Computed values

RPBE//rev-vdW-DF2 gives the bond scission of adsorbed SiOH that gives OH* and Si* on molybdenum (110) an activation energy from the adsorbed reactant of 1.10 eV.

RPBE predicts that diffusion of the Al vacancy in bulk IrAl (remark: the same calculation in r2SCAN missed its lab check) has an activation energy for migration of 2.22 eV.

r2SCAN ΔSCF on r2SCAN+rVV10 geometries gives a C atom (bonded to 3 H and N; one of 3 alike) of intact adsorbed NMe3 on (-111)-oriented monoclinic HfO2 after surface hydroxylation (2.3 × 10¹⁴ terminal and 2.3 × 10¹⁴ bridging OH groups/cm²) (coverage 0.76 per nm²) (remark: its lab check passed, but had no case like this) a C 1s core ionization energy (relative to the vacuum level of the surface with no adsorbate, calibrated using one experimental peak) of 290.51 eV.

r2SCAN gives diffusion of the Cu vacancy along the coincidence interface of Al-terminated θ-CuAl2(001) with TiN(001) (matched at 1:4 surface cells, rotated by 0°, TiN strained by 0.3% and 0.3%) (remark: this method missed its lab check; an idealized interface) an activation energy for migration along [010] of 1.20 eV, an activation energy for migration along [-100] of 1.20 eV, a migration barrier along the easiest direction, referenced to bulk of 0.36 eV and a migration barrier in the easiest direction minus the bulk's, plus the segregation energy of 0.42 eV.

LDA predicts that La-doped wurtzite AlN with La on 16.7% of cation sites ((0001) film at +3% biaxial strain, one quasi-random Al40La8N48 cell, uniform polarization reversal through the layered hexagonal structure) (remark: the same calculation in r2SCAN+rVV10 missed its lab check; real films switch at far lower fields) has a homogeneous-switching coercive field from the path's steepest slope, forward of 23.2 MV/cm and an intrinsic coercive field from max. dE/dP along the path, backward switching of 22.4 MV/cm.

ωB97M-V//ωB97X-D3(BJ) predicts that gaseous ZnEt2(NHMe2) (name: (dimethylamine)diethylzinc) (remark: not checked against measurements; the ion is at best metastable; a dipole-bound anion wouldn't show in this basis) has an adiabatic electron affinity (AEA) with the anion as a loose complex of fragments of -0.71 eV.

r2SCAN+rVV10 predicts that a short-circuited metal-ferroelectric-metal capacitor of P4mm PbZr0.5Ti0.5O3(001) with IrO2-terminated SrIrO3(001) as the metal (17 cation planes thick, ending in PbO, ordered alloy, cubic perovskite SrIrO3 strained to fit the film, abrupt single-domain model, at the interface that the polarization points toward) (remark: not checked against measurements) has an areal density of Pb(film)–Ir(electrode) contacts of 25.2 per nm², a shortest distance from a film lead atom to an electrode iridium atom of 3.31 Å, an average Pb–Ir contact length (Pb in the film, Ir in the electrode) of 3.31 Å, an areal density of Pb(film)–Sr(electrode) contacts of 6.3 per nm², a shortest distance from a film lead atom to an electrode strontium atom of 3.88 Å and an average Pb–Sr contact length (Pb in the film, Sr in the electrode) of 3.88 Å.

scalar-relativistic r2SCAN predicts that a free pair of neutral titanium and rubidium atoms (lowest electronic state found) has a ΔE from the lowest to the next-lowest electronic configuration found at R = 1.2 Å of 0.15 eV, a ΔE from the lowest to the next-lowest electronic configuration found at R = 1.3 Å of 0.17 eV, a ΔE from the lowest to the next-lowest electronic configuration found at R = 1.4 Å of 0.43 eV, a ΔE from the lowest to the next-lowest electronic configuration found at R = 1.5 Å of 0.60 eV, a ΔE from the lowest to the next-lowest electronic configuration found at R = 1.6 Å of 0.69 eV and a ΔE from the lowest to the next-lowest electronic configuration found at R = 1.8 Å of 0.72 eV.